GaBr2I (space group P6_3/mmc) by SevenNet-l3i5 (machine-learned potential) => C11 10.19 GPa, C12 4.32 GPa, C13 11.37 GPa, C33 35.56 GPa, C44 0.14 GPa
MoRuCu (space group I4mm) by GGA-PBEsol (remark: doubtful: the cell is unstable against strain in DFT) => C11 251.9 GPa, C12 294.4 GPa, C13 196.5 GPa, C33 371.2 GPa, C44 135.6 GPa
MgZrCoIn (space group F-43m), on the lattice of MgZrIrIn by GGA-PBEsol (remark: doubtful) => C11 120.2 GPa, C12 73.69 GPa, largest local magnetic moment (spin contribution) 0.000 μB
Cd6Ag2Ga (space group P-3m1) by PET-MAD-S 1.6 (machine-learned potential) => C11 76.24 GPa, C12 57.69 GPa, C13 46.00 GPa, C33 93.04 GPa, C44 3.06 GPa
Zn3PdGa2Al3 (space group P-62m) by r²SCAN (remark: doubtful: the cell is unstable against strain in DFT) => C11 141.3 GPa, C12 88.99 GPa, C13 72.99 GPa, C33 79.43 GPa, C44 -29.88 GPa
PtB2SiO6 (space group R-3) by CHGNet 0.3.0 (machine-learned potential) => C11 160.7 GPa, C12 231.8 GPa, C13 63.59 GPa, C33 97.62 GPa, C44 -190.8 GPa
Ba2NiPtS6 (space group P3m1) by PET-OMAD-S (machine-learned potential) => C11 80.70 GPa, C12 32.52 GPa, C13 15.12 GPa, C33 24.57 GPa, C44 -10.06 GPa
Fe2NiB3 (space group R32) by GGA-PBEsol (remark: doubtful: the cell is unstable against strain in DFT) => C11 282.0 GPa, C12 288.8 GPa, C13 240.7 GPa, C33 521.6 GPa, C44 196.1 GPa